Computed values

HgMnSSe in P3m1 by MACE-MPA-0 (machine-learned potential) (remark: not the ground state) => lowest q = 0 optical phonon frequency ν_opt (minus sign if imaginary) 29.17 cm^-1
AgLaOSe in P3m1, #156 by r²SCAN+D3(BJ)-ATM => lowest q = 0 optical phonon frequency ν_opt (minus sign if imaginary) 40.56 cm^-1
ordered Ga0.5In0.5N in P3m1, #156 by r²SCAN => lowest q = 0 optical phonon frequency ν_opt (minus sign if imaginary) 105.4 cm^-1
ZnHg2Te3 in C2, #5 by r²SCAN+SOC => lowest q = 0 optical phonon frequency ν_opt (minus sign if imaginary) 25.15 cm^-1
alpha-cobalt in P6_3/mmc, #194 by CHGNet 0.3.0 (machine-learned potential) => lowest q = 0 optical phonon frequency ν_opt (minus sign if imaginary) 101.0 cm^-1
SnAg3 in Pm-3m, #221, constrained to the Pt3Sn lattice by MACE-MPA-0 (machine-learned potential) => lowest q = 0 optical phonon frequency ν_opt (minus sign if imaginary) 117.2 cm^-1
FeMn in P4/mmm, #123 by CHGNet 0.3.0 (machine-learned potential) => lowest q = 0 optical phonon frequency ν_opt (minus sign if imaginary) 138.5 cm^-1
Ga2In4Sb3As3 in Cm, #8 by PET-OMAD-S (machine-learned potential) => lowest q = 0 optical phonon frequency ν_opt (minus sign if imaginary) 35.31 cm^-1